LaPt₃ [Pm-3m, No. 221], in the unit cell of LaSn₃ | HISS (remark: doubtful) | average band velocity magnitude at E_F 7.416 10⁵ m/s
ordered Sr₀.₅Ca₀.₅Ag [P4/mmm, No. 123] | HSE06 (remark: doubtful: the k-mesh, or the interpolation on it, may be too coarse) | average band velocity magnitude at E_F 5.533 10⁵ m/s
AuInNiPd [Pmmm, No. 47] | WC (remark: doubtful) | average band velocity magnitude at E_F 3.934 10⁵ m/s
Au₂GaZr [Fm-3m, No. 225], in the unit cell of ZrCu₂Ga | rev-vdW-DF2 (remark: doubtful) | average band velocity magnitude at E_F 7.605 10⁵ m/s
RuRh3 [Pmmm] | HSE06 (remark: doubtful) | average band velocity magnitude at E_F 6.276 10⁵ m/s
AgMg₂Pt [P4/mmm, No. 123] | r2SCAN | average band velocity magnitude at E_F 9.209 10⁵ m/s | direction-averaged ω_p 7.124 eV | intraband plasma energy for polarisation parallel to the basal plane 7.545 eV | intraband plasma energy for polarisation parallel to the c axis 6.198 eV | ρ_0λ averaged over transport directions 9.559 10⁻¹⁶ Ω m² | basal-plane resistivity scaling figure of merit (ρ_0λ) 9.790 10⁻¹⁶ Ω m²
CSiSn₂ [P3m1, No. 156] | LDA (remark: doubtful) | average band velocity magnitude at E_F 3.528 10⁵ m/s
BiCaSn₂ [P4/mmm, No. 123] | HSE06 (remark: doubtful) | average band velocity magnitude at E_F 7.024 10⁵ m/s
PtNiCu2 [P4/mmm] | vdW-DF2 (remark: doubtful) | average band velocity magnitude at E_F 2.179 10⁵ m/s
Ag₃Pt [Pm-3m, No. 221], pressurized to 2 GPa | LDA | average band velocity magnitude at E_F 8.070 10⁵ m/s
TaAu2Cu [P4mm] | MS2 (remark: doubtful) | average band velocity magnitude at E_F 4.724 10⁵ m/s
LaSn2Sb [P4/mmm] | vdW-DF-C09 (remark: doubtful) | average band velocity magnitude at E_F 6.869 10⁵ m/s
ZrS [P4/nmm], +1.6% biaxial strain in the (110) plane, other dimensions held | rSCAN (remark: doubtful) | average band velocity magnitude at E_F 4.685 10⁵ m/s
hcp palladium | WC (remark: doubtful) | average band velocity magnitude at E_F 2.284 10⁵ m/s
ordered Ba₀.₅Sr₀.₅F [R-3m, No. 166], biaxial ε_∥ = +1.5%, (0001) plane | r2SCAN-L (remark: doubtful) | average band velocity magnitude at E_F 2.633 10⁵ m/s
CuSr₂ [Fm-3m, No. 225], in the unit cell of Sr₂Rh | TM | average band velocity magnitude at E_F 3.720 10⁵ m/s
AsTl [P4/nmm, No. 129] | MS-PBEl | average band velocity magnitude at E_F 6.013 10⁵ m/s
L12 AgPd₃ | LDA (remark: doubtful) | average band velocity magnitude at E_F 3.042 10⁵ m/s
ordered AlP₀.₅Sb₀.₅ [R-3m, No. 166] | PBEsol (remark: doubtful) | average band velocity magnitude at E_F 8.693 10⁵ m/s
L12 GeNi₃, -4.5% biaxial strain in (111), no Poisson relaxation | LDA+SOC | average band velocity magnitude at E_F 1.590 10⁵ m/s
InPt₂W [P4/mmm, No. 123] | LDA (remark: doubtful) | average band velocity magnitude at E_F 4.130 10⁵ m/s
LuAlSn [P-6m2] | SCAN (remark: doubtful) | average band velocity magnitude at E_F 6.356 10⁵ m/s
CuRu₂W [P4/mmm, No. 123], in the unit cell of WPt₂Cu | PBEsol (remark: doubtful) | average band velocity magnitude at E_F 3.524 10⁵ m/s
Ag₃Al [Pmm2, No. 25], in the unit cell of Ag₃In | SCAN (remark: doubtful: the cells may differ in a second way, such as a distortion that only some of them made, so their differences needn't come from the stated change) | average band velocity magnitude at E_F 9.411 10⁵ m/s
Mg2In [I4/mmm] | AM05 | average band velocity magnitude at E_F 11.42 10⁵ m/s
MoPt2 [I4/mmm] | LDA | average band velocity magnitude at E_F 2.303 10⁵ m/s
LaYCu2 [P4/mmm] | r2SCAN (remark: doubtful) | average band velocity magnitude at E_F 4.724 10⁵ m/s
AgInNi₂ [P4/mmm, No. 123] | HSE12s (remark: doubtful) | average band velocity magnitude at E_F 5.236 10⁵ m/s
AuSn [P-6m2, No. 187], in the unit cell of AuAl | WC (remark: doubtful) | average band velocity magnitude at E_F 10.42 10⁵ m/s
CaLaNi [I4mm, No. 107] | BLYP (remark: doubtful) | average band velocity magnitude at E_F 2.608 10⁵ m/s
CInY₂ [R-3m, No. 166] | SG4 | average band velocity magnitude at E_F 3.013 10⁵ m/s
Mg₂NiZn [P4/mmm, No. 123] | HSE06 (remark: doubtful) | average band velocity magnitude at E_F 9.696 10⁵ m/s